{"compound": "ZnBi₂F₁₂ (zinc bismuth fluoride)", "system": "O dopant on a F site (site 2 of 6) in a sheet, x_O = 2.78%", "method": "r²SCAN", "remark": "doubtful: the result may have an error that comes from the set-up or the analysis", "calculated largest gap near EF [eV]": 2.044}
{"compound": "LaY₃Sb₃Bi", "space_group": "Immm", "method": "MACE-MPA-0 (machine-learned potential)", "B0 [GPa]": 55}
{"compound": "NaGeSbO₅", "space_group": "C2/c", "system": "N dopant on an O site (site 2 of 3), substitution level 1/20", "method": "r²SCAN", "calculated largest gap near EF [eV]": 1.811, "calculated HOMO-LUMO energy gap ΔEHL [eV]": 1.811}
{"compound": "TiAuIn2", "space_group": "P4/mmm", "system": "neutral In-on-Au antisite, 32-atom cell", "method": "GGA-PBEsol", "near-Fermi-level density of states (DOS, window half-width ≈ 0.4 eV) [states/eV per atom]": 0.498}